Q: What does r2SCAN give for substitutional Al on the Hg site in Hg2As3Br [C2/c, monoclinic] (substitution level 1/12)?
A: The a-axis lattice constant is 8.261 Å, the unit-cell parameter b is 9.399 Å, the unit cell dimension c is 8.258 Å, the avg. dopant–NN distance (2 neighbors) is 2.503 Å and the per-atom volume change ΔV/V0 is 1.061 %.